formula & case & functional & remark & summed infrared intensity of their stretches (before the step, field normal to the surface) [km/mol] \\
\hline
Ge(110) surface with all other sites capped by H & those unreacted Ge-H bonds that were held in place (9 per cell) around the step PH3(g) → PH2* + H* (at two bonded surface atoms (bare Ge and bare Ge)), computational cell 1.4 nm² in area & finite-field PBEsol & not checked against measurements; another conformer than in r2SCAN+rVV10; each bond is taken as a local mode & 133 \\